La6GeAs3S2 (P-1), neutral germanium self-interstitial, supercell size: 36 atoms, reference: pure elements
functional: DFT (PBEsol)
E_f: 1.19 eV

Y4ScSe7 (Cm), neutral Y vacancy (site 2 of 4), 36-atom cell, from the pure elements
functional: MACE-MPA-0 (machine-learned potential)
E_f: 2.77 eV

TiAl2 (I4/mmm), neutral vacancy on the titanium sublattice, 27-site supercell, μ_Ti at the Ti-rich limit
functional: rSCAN
remark: doubtful: it includes the strain energy of another functional's geometry
E_f: 1.97 eV

TaCrGaC (P-6m2), neutral gallium antisite on the chromium site, supercell size: 32 atoms, reference: pure elements
functional: GAM
remark: doubtful: it includes the strain energy of another functional's geometry
E_f: 1.90 eV

Ca2TiPt3Si4 (P-4m2), neutral Si vacancy (site 1 of 3), 40-atom cell, from the pure elements
functional: DFT (r2SCAN)
E_f: 1.22 eV

Ba2PbRuO6 (I4/m), neutral Pb-on-Ba antisite, 30-atom cell, from the pure elements
functional: DFT (r2SCAN)
E_f: 4.38 eV

CaZrF6 (Cmme), neutral Ca vacancy, 32-atom cell, from the pure elements
functional: BEEF-vdW
remark: doubtful: it includes the strain energy of another functional's geometry
E_f: 13.92 eV

K4BeAs2 (R-3m), neutral Be-on-As antisite, 49-atom cell, from the pure elements
functional: SevenNet-l3i5 (machine-learned potential)
E_f: 3.82 eV